First-principles data

Cu2HgSiTe3S (space group Cm)
functional: DFT (r2SCAN)
remark: with spin-orbit coupling
energy above the convex hull of competing phases: 53 meV atom⁻¹

scandium osmium phosphide ScOsP (space group Ima2)
functional: DFT (r2SCAN)
remark: with spin-orbit coupling
energy above the convex hull of competing phases: 54 meV atom⁻¹

bismuth phosphide BiP5 (space group P-1)
functional: r²SCAN+rVV10
remark: with spin-orbit coupling
energy above the convex hull of competing phases: 63 meV atom⁻¹

NiIrO4 (space group P2/c)
functional: DFT (r2SCAN)
remark: with spin-orbit coupling
energy above the convex hull of competing phases: 55 meV atom⁻¹

PdPt6Sb (space group Fm-3m)
functional: DFT (r2SCAN)
remark: with spin-orbit coupling
energy above the convex hull of competing phases: 45 meV atom⁻¹

AgCuHgGeS4 (space group I-4)
functional: DFT (r2SCAN)
energy above the convex hull of competing phases: -1 meV atom⁻¹
atomization energy per atom: 3.19 eV per atom

Tl2Se2S (space group Cmc2_1)
functional: r²SCAN+rVV10
remark: with spin-orbit coupling
energy above the convex hull of competing phases: 75 meV atom⁻¹

NiSbTe (space group P213)
functional: DFT (r2SCAN)
remark: with spin-orbit coupling
energy above the convex hull of competing phases: 41 meV atom⁻¹

rhombohedral Bi2Te3
functional: r²SCAN+D4
energy above the convex hull of competing phases: -64 meV atom⁻¹

matlockite-type NdOCl
functional: r²SCAN+rVV10
energy above the convex hull of competing phases: -203 meV atom⁻¹

CeIr2B (space group I41/amd)
functional: DFT (r2SCAN)
remark: with spin-orbit coupling
energy above the convex hull of competing phases: 45 meV atom⁻¹

yttrium bismuth manganese oxide Y16Bi15MnO48 (space group P1)
functional: DFT (r2SCAN)
remark: with spin-orbit coupling
energy above the convex hull of competing phases: 96 meV atom⁻¹